| compound | space group | system | theory | remark | result |
|---|---|---|---|---|---|
| BeCdO₂ | I-42d | - | PBEsol | - | volume 10.4 Å³/atom |
| Be₂Zn₂TeS₃ | Cm | - | PBEsol | - | hole mass (harmonic mean over directions) 0.352 m_e; shear modulus (Hill average) 41.49 GPa; Young's modulus (Hill average) 105.3 GPa; highest zone-centre vibration of the computed cell 561.0 cm⁻¹; energy of mixing from BeZnS2 and BeZnTe2 in the Cm structure 46.49 meV/atom; Poisson's ratio (Hill average) 0.269 |
| B₂AsN | P-4m2 | - | r2SCAN+rVV10 | - | volume 9.5 Å³/atom |
| Mg₃Pd₃In | R-3m | - | HISS | - | density of states within about 0.2 eV of the Fermi level 0.281 states/eV per atom |
| Sc₃FeO | Pm-3m | - | PET-OMat-S (machine-learned potential) | without LO-TO splitting | highest zone-center phonon frequency 433 cm-1 |
| CaMg2Bi2 | P-3m1 | at 1 GPa | DSH | - | computed band gap 1.11 eV |
| GaB₃P₃Sb | Cm | - | r2SCAN | without LO-TO splitting | highest zone-center phonon frequency 728 cm-1 |
| IrPdZnGa | F-43m | - | LDA | - | density of states within about 0.2 eV of the Fermi level 0.394 states/eV per atom; mean Fermi velocity 6.183 10⁵ m/s |
| K₄Cu₄SeS₃ | Imm2 | - | PBEsol | - | mean electron effective mass 0.11 m_e |
| HfSnS₄ | Pnc2 | - | HSE06 | - | computed band gap 0.83 eV |
| ordered Sc₀.₇₅In₀.₂₅N | Pm-3m | at p = 6 GPa | r2SCAN | - | lattice constant a 4.512 Å; density 5.528 g/cm³; mean distance to the nearest neighbour 2.256 Å; shortest distance from N to its first shell of neighbours 2.256 Å; longest distance from N to its first shell of neighbours 2.256 Å; change in volume -2.746 % |
| Ag₂HgSnS₃Se | Cm | - | PET-OMAD-S+D3(BJ) (machine-learned potential) | - | volume 23.8 Å³/atom |
| SiPtO₄ | Cmmm | - | MACE-MPA-0 (machine-learned potential) | - | formation energy -1.59 eV/atom |
| sodium thiophosphate | Pmn2₁ | - | r2SCAN | - | highest zone-centre vibration of the computed cell 560.2 cm⁻¹ |
| BaAlZn₂Ga₂ | P-3m1 | - | r2SCAN+SOC | - | formation energy -0.24 eV/atom |
| La₂NbAsO₈ | I-4m2 | - | PBEsol | - | lowest optical phonon at the zone centre (negative if imaginary) 78.34 cm⁻¹; mean electronic relative permittivity 3.865; long-wavelength refractive index (mean over directions) 1.966; birefringence (extraordinary less ordinary index) 0.167 |
| Lu₂BiAsO₈ | C2 | - | PBEsol | - | formation energy -2.21 eV/atom |
| zinc aluminum selenide | P-42m | +1.5% [110] uniaxial strain, lateral dimensions fixed | PBEsol+U | without LO-TO splitting | highest zone-center phonon frequency 397 cm-1 |
| Sr₆AlFeO₂ | Fm-3m | - | BEEF-vdW | doubtful | volume 28.0 Å³/atom |
| rhombohedral aluminum carbide | - | uniaxially strained by -4.5% along [1-100] | HSE06 | - | computed smallest direct gap 2.747 eV |
| ordered Sc₀.₆₂₅Al₀.₃₇₅N | P4mm | - | PBEsol | - | bulk modulus 220 GPa |
| Ca₂Li₂SeTeF₂ | P4mm | - | vdW-DF | - | computed band gap 2.25 eV |
| Hf₂VMoGa₂ | P-4m2 | - | LDA | doubtful: it includes the strain energy of another functional's geometry | energy of mixing from HfVGa and HfMoGa in the P4/nmm structure -30.02 meV/atom |
| ordered Hf₀.₅Zr₀.₅N | R-3m | - | PBEsol | - | density of states within about 0.2 eV of the Fermi level 0.312 states/eV per atom; mean Fermi velocity 8.871 10⁵ m/s; Drude plasma energy (mean over directions) 8.244 eV; Drude plasma energy (in the basal plane) 8.481 eV; Drude plasma energy (along c) 7.746 eV; resistivity times mean free path, ρλ (mean over directions) 7.292 10⁻¹⁶ Ω m² |